Calculated properties

RPBE gives diffusion of the Si vacancy along the coincidence interface of tetragonal MoSi2(110) with Ta-terminated WC-type TaN(0001) (4:9 coincidence cell, rotation angle 0.1°, TaN strained by 2.8% and 2.5%) (remark: the same calculation in r2SCAN missed its lab check; an idealized interface) a migration barrier in the easiest direction minus the bulk's, plus the segregation energy of -0.73 eV.
RPBE gives diffusion of the Ir self-interstitial along the Σ3 (112)[1-10] symmetric tilt grain boundary in CsCl-type IrAl (remark: not checked against measurements) a migration barrier in the easiest direction minus the bulk's, plus the segregation energy of -1.65 eV.